Crystal & Theory & Remark & Result \\
\hline
P-4m2 InGaSb2 (112) [zincblende (110)] on F-43m AlSb (110) & r²SCAN+rVV10 with dielectric-dependent hybrid r²SCAN band edges & not checked against measurements & VBM of InGaSb2 relative to AlSb 0.64 eV; CBM of InGaSb2 relative to AlSb -0.98 eV \\
I-42d ZnSiAs2 (110) on I-42d ZnSnP2 (110) & r²SCAN+rVV10 with dielectric-dependent hybrid r²SCAN band edges & not checked against measurements & VBM of ZnSiAs2 relative to ZnSnP2 0.18 eV; CBM of ZnSiAs2 relative to ZnSnP2 0.17 eV \\
interface of InxGa1−xAs (x = 0.8125) with InAs1−xPx (x = 0.3125), (001) orientation, at the in-plane lattice constant of InAs0.6875P0.3125 & HSE06 + spin-orbit coupling & - & CBM of InAs0.6875P0.3125 relative to In0.8125Ga0.1875As 0.112 eV; VBM of In0.8125Ga0.1875As relative to InAs0.6875P0.3125 0.124 eV; calculated Eg(In0.8125Ga0.1875As) 0.369 eV; calculated Eg(InAs0.6875P0.3125) 0.605 eV \\
Mg3La on an AlN (000-1) substrate & r²SCAN & - & interfacial energy 1.56 J/m2 \\